Computed values

With r2SCAN+rVV10, we obtain for a top Ti atom (originally bonded to 5 O) carrying 4 OCH3 (the surface has 4 H on its O atoms) on adsorbate-free rutile-type TiO$_{2}$(110) (cell area 1.15 nm²) (remark: a state may be metastable; sensitive to the slab's thickness) a Bader atomic charge of Ti of 2.32 e, a total ligand charge from Bader analysis of -2.32 e, a Ti atom outward displacement of 2.20 Å, a shortest Ti–surface bond length of 1.94 Å and a CN of Ti to the surface (remaining bonds, excluding ligands) of 2.